| Formula | Symmetry | Functional | Remark | Magnetic moment [μB/atom] |
|---|---|---|---|---|
| Gd2ZnSi2H | P4/mbm | r2SCAN meta-GGA | - | 0.00 |
| Be2K3P2F | I4/mmm | r2SCAN+rVV10 | - | 0.00 |
| LuNaCs2Cl6 | R-3m | r2SCAN+rVV10 | - | 0.00 |
| PuCrS3 | Pnma | r2SCAN meta-GGA | - | 0.00 |
| TiAl4O8 | C2/m | HSE06 hybrid DFT | - | 0.00 |
| MoPo2 | P63/mmc | r2SCAN+D4 | - | 0.00 |
| GeO2 | P-3m1 | r2SCAN meta-GGA | - | 0.00 |
| alpha-gallia | R-3c | r2SCAN meta-GGA | - | 0.00 |
| RhNaCs2Cl6 | Fm-3m | DFT (PBE) | - | 0.00 |
| CrYBr | P-3m1 | r2SCAN+rVV10 | - | 0.00 |
| VAlF6 | R-3 | r2SCAN+U | the magnetic order is undecided | 0.25 |
| NbAg3Se3S | R3m | r2SCAN+rVV10 | - | 0.00 |
| MnZnS2 | Pmc2_1 | r2SCAN meta-GGA | - | 0.00 |
| Ga3NiEr3Si2 | P-62m | r2SCAN meta-GGA | 4f moments left out | 0.00 |
| monoclinic double perovskite NiSr2TeO6 | - | r2SCAN meta-GGA | - | 0.00 |
| Ba5Ni5F29 | P1 | r2SCAN+U | the magnetic order is undecided | 0.03 |
| alpha-Cu2BaSe2 | - | r2SCAN+rVV10 | - | 0.00 |
| BiLiF4 | P4/nbm | r2SCAN+U | - | 0.00 |
| PdCuAu2 | P4/nmm | r2SCAN meta-GGA | - | 0.00 |
| Tl3AsO4 (thallous arsenate) | P6_3 | r2SCAN meta-GGA | - | 0.00 |
| Si2B7N9 | R3m | DFT (PBE) | - | 0.00 |
| LiNH2 (lithamide) | Fddd | HSE06 hybrid DFT | - | 0.00 |
| CoSnF4 | C2/c | r2SCAN+U | - | 0.00 |
| RbPbCl2F | Amm2 | HSE06 hybrid DFT | - | 0.00 |
| Rh4Co3Fe | Im-3m | DFT (PBE) | - | 1.70 |
| BaPaUO6 | P212121 | r2SCAN+U | - | 0.00 |
| TlGd3C | Pm-3m | r2SCAN meta-GGA | - | 0.00 |
| FeTa2 | Fddd | DFT (PBE) | - | 0.19 |
| WOBr3 (tungsten(V) oxytribromide) | C2/m | r2SCAN+U+rVV10 | - | 0.00 |
| CoMnCsAs2 | P4/mmm | r2SCAN meta-GGA | - | 0.00 |
| Fe4Li4N5 | I-4m2 | r2SCAN meta-GGA | - | 0.00 |
| MoCrLiF6 | C2/c | DFT (PBE) | - | 0.11 |